Simulation summary

PtAgCu2 (Cmmm)
functional: r²SCAN
unit cell dimension a: 5.666 Å
b-axis lattice constant: 6.872 Å
cell parameter along the c axis: 2.833 Å
mass density: 12.95 g cm⁻³
mean NN distance: 2.639 Å